DFT results

Ga<sub>2</sub>CuPdBa (P4/nmm), (110) face, t<sub>film</sub> = 10.9 Å by DFT-PBEsol → surface energy 0.89 J/m2
Ga<sub>3</sub>CoTi<sub>2</sub> (P6<sub>3</sub>/mmc) by r2SCAN+rVV10 → volume 14.2 Å³/atom
ScGeTe (P4/nmm) by DFT-PBEsol → bulk modulus 74 GPa
AuCu5Sn4Bi2 (P3m1), Sb substituting for Bi (next to 6 Cu), 1 in 6 by r2SCAN+SOC (remark: doubtful: it includes the strain energy of another functional's geometry) → substitution energy -0.39 eV
Mg8Bi (I4/mmm), (001) surface, 8.9 Å film by optB86b-vdW → work function 3.90 eV
MgC<sub>2</sub> (P4<sub>2</sub>/mnm), (110) face, t<sub>film</sub> = 5.5 Å by HISS → calculated band gap 5.12 eV
NbAlO<sub>4</sub> (I4<sub>1</sub>md) by DFT (LDA) → calculated smallest direct gap 2.038 eV
Pb<sub>2</sub>NaCsBr<sub>6</sub> (R3), neutral vacancy on the Br sublattice (site 2 of 2), 30 atoms per supercell by optB86b-vdW → net spin moment of the cell 1 μB, largest spin moment on one atom 0.420 μB
Bi<sub>3</sub>TeS<sub>2</sub> (P-3m1), Se atom occupying a S lattice site (6-fold site), 1 in every 12 substituted by DFT (LDA) (remark: doubtful: it includes the strain energy of another functional's geometry) → substitution energy 0.19 eV
Bi<sub>2</sub>CaO<sub>4</sub> (Fdd2), (010) face, t<sub>film</sub> = 14.9 Å by HISS+SOC → ionization potential 5.50 eV
Cu2MoSe4 (P-42m) by r2SCAN+rVV10 → lattice constant a 5.507 Å, lattice constant c 5.482 Å, density 5.384 g/cm³, mean distance to the nearest neighbour 2.375 Å, mean distance from Mo to its 4 nearest neighbours 2.363 Å
Ni7Cu2 (P-62m), (10-10) surface, 5.9 Å film by DFT-PBEsol → magnetic moment 0.47 μB/atom
BaSrPt2Ga2 (P-3m1), (11-20) surface, 10.9 Å film by DFT (r2SCAN) → surface energy 0.85 J/m2
Sn<sub>3</sub>Au<sub>3</sub>K (Pmmn) by r2SCAN+SOC → density of states within about 0.4 eV of the Fermi level 0.324 states/eV per atom
Pt<sub>3</sub>Ni<sub>2</sub>Pd<sub>4</sub> (Fmm2) by DFT-PBEsol → density of states within about 0.4 eV of the Fermi level 1.499 states/eV per atom, spin polarisation near the Fermi level -31.50 %, shear modulus (Hill average) 76.31 GPa, Young's modulus (Hill average) 206.2 GPa, highest zone-centre vibration of the computed cell 215.0 cm⁻¹, largest spin moment on one atom 0.872 μB
ZnCu<sub>3</sub>Pt (C2/m), (100) face, t<sub>film</sub> = 8.2 Å by DFT-PBEsol → density of states within about 0.2 eV of the Fermi level 0.355 states/eV per atom
IrCaO<sub>3</sub> (P6<sub>3</sub>22), vanadium atom occupying an Ir lattice site, 1 in every 6 substituted by DFT (LDA) (remark: doubtful: it includes the strain energy of another functional's geometry) → substitution energy -6.02 eV
TiCsSeS<sub>2</sub> (P-1), (100) face, t<sub>film</sub> = 16.1 Å by DFT (r2SCAN) → surface energy 0.28 J/m2
MnCr<sub>2</sub> (P-3m1), (0001) face, t<sub>film</sub> = 12.2 Å by vdW-DF3-opt1 (remark: doubtful) → work function 4.27 eV
Cd3Sn2PbAs3Sb3 (Cm) by hybrid DFT (HSE06) → volume 32.1 Å³/atom
Ag<sub>3</sub>AsS<sub>4</sub> (Pmn2<sub>1</sub>), Re atom occupying an As lattice site, 1 in every 4 substituted by AK13 → net spin moment of the cell 2.002 μB, largest spin moment on one atom 1.389 μB
Mn<sub>2</sub>ZrB<sub>2</sub> (I4/mmm), (100) face, t<sub>film</sub> = 10.1 Å by hybrid DFT (HSE06) → work function 4.06 eV
AuBaSbSe<sub>3</sub> (P2<sub>1</sub>/m) by DFT-PBEsol → density of states within about 0.4 eV of the Fermi level 0.115 states/eV per atom, shear modulus (Hill average) 16.98 GPa, Young's modulus (Hill average) 45.08 GPa, Poisson's ratio (Hill average) 0.328, longitudinal speed of sound in a polycrystal 3.025 km/s, transverse speed of sound in a polycrystal 1.532 km/s
FeAsO4 (Pmn21), (100) surface, 11.6 Å film by PBEsol+DMFT (remark: not the ground state) → largest lasting moment of a d shell in the paramagnet 4.724 μB, largest instantaneous moment of a d shell 4.750 μB